Calculations on Sc4SbTe4(31-2) surface (C2/m, no. 12) (Sc4SbTe4 termination above Sc4SbTe4) with r2SCAN+rVV10 yield a change in distance of the outermost Sc atoms from the slab midplane on relaxation of -0.20 Å and a change in distance of the outermost Sb atoms from the slab midplane on relaxation of 0.16 Å.

With HSE06, we obtain for the (210) surface of Zn2Ge3O8 (P4332) (ending in O over half a plane of Zn and Ge2O3, from the bulk band edges) an ionisation energy of 8.6 eV.

With r2SCAN+rVV10 on a learned potential's paths, we obtain for sulfur diffusion via vacancies in ottemannite ditin trisulfide (ion charge: -2, path: the easiest that leads in all three directions) a 3D migration barrier of 1.57 eV.

Calculations on a defect pair of nitrogen substituting for oxygen and fluorine substituting for oxygen in tetragonal germanium(IV) oxide with PBE0 (remark: F_O–N_O(+6) may not be converged; the host may rearrange around F_O–N_O(+6); N_O(+5) can rearrange into a lower defect; N_O(+5) may not be converged; the host may rearrange around N_O(+5)) yield a pair binding energy (F_{O}^{1+} + N_{O}^{5+} -> (F_{O}-N_{O})^{6+}, isolated defects minus complex) of -1.08 eV.

Calculations on Sn on Te's site in SrSnTeO6 (P312) with r2SCAN with HSE06 band edges (remark: further charges may be stable) yield a double acceptor level (2−/1−) above Ev of 2.66 eV and a double acceptor level (2−/1−) below Ec of 1.93 eV.

With HSE06, we obtain for a defect pair of a silicon-on-hafnium antisite and fluorine substituting for oxygen in hafnon (hafnium(IV) silicate) a pair binding energy (F_{O}^{1+} + Si_{Hf}^{1+} -> (F_{O}-Si_{Hf})^{2+}, isolated defects minus complex) of 0.78 eV, a pair binding energy (F_{O}^{1+} + Si_{Hf}^{0} -> (F_{O}-Si_{Hf})^{1+}, isolated defects minus complex) of 0.99 eV, a pair binding energy (F_{O}^{1+} + Si_{Hf}^{1-} -> (F_{O}-Si_{Hf})^{0}, isolated defects minus complex) of 1.57 eV and a pair binding energy (F_{O}^{1+} + Si_{Hf}^{2-} -> (F_{O}-Si_{Hf})^{1-}, isolated defects minus complex) of 1.88 eV.

With HSE06, we obtain for a (001) slab of tin(II) sulfate (SnSO4) (Pnma, no. 62) (2 O termination above Sn and S, from the bulk band edges) an electron affinity of 2.2 eV.

With r2SCAN, we obtain for a (001) slab of strontium metagermanate (SrGeO3) (P-1, no. 2) (2 Sr termination above a half-occupied layer of O and O) an occupied surface-state level above the bulk VBM of 0.20 eV and a tensile surface stress τ averaged over in-plane directions of -0.2 N/m.

Calculations on P vacancy in chalcopyrite MgSiP2 (I-42d) with r2SCAN with HSE06 band edges yield a ZPL for capture of a valence-band hole (initial charge state 0) of 1.13 eV, a lattice reorganization energy λ (h⁺ capture, initial q = 0) of 0.29 eV, an average phonon energy for hole capture in charge state 0 of 31 meV, a lower-bound estimate of the Huang–Rhys parameter S for hole trapping in charge state 0 of 9.5, a classical activation energy for non-radiative capture of a hole by the defect with charge 0 of 0.59 eV and a luminescence band maximum for radiative capture of a hole by the defect with charge 0 of 0.83 eV.

With r2SCAN, we obtain for the (001) surface of Ba2HfO4 (I4/mmm) (ending in O over Ba) a tensile surface stress τ averaged over in-plane directions of 1.6 N/m.

Calculations on the (11-20) surface of delafossite AgScO2 (R-3m) (ending in AgScO2 over AgScO2, from the bulk band edges) with HSE06 yield an ionisation energy of 5.5 eV.

Calculations on praseodymium substituting for magnesium in Be2MgTe3 (Cc, no. 9) (defect formation energy minimized over growth conditions) with r2SCAN+rVV10 with HSE06 band edges (remark: further charges may be stable) yield a defect formation energy at the valence band maximum (q = +1) of 0.89 eV, a defect formation energy at the valence band maximum (q = 0) of 2.83 eV, a defect formation energy at the valence band maximum (q = -1) of 6.12 eV and a defect formation energy at the valence band maximum (q = -2) of 8.83 eV.